Simulation summary

With PBEsol, we obtain for Pb2Sn2STe3 [P4mm] a reflectance at 589 nm of 67.31 %, a refractive index at 589 nm of 4.726, a refractive index at 193 nm of 1.192 and an extinction coefficient at 193 nm of 1.833.